Computed values

| Crystal | Symmetry | Functional | Remark | Highest phonon wavenumber at q = 0 (without LO–TO splitting) [1/cm] |
|---|---|---|---|---|
| Be$_{2}$ZnCdSe$_{4}$ | No. 82 | PET-OMat-S (machine-learned potential) | without LO-TO splitting | 492 |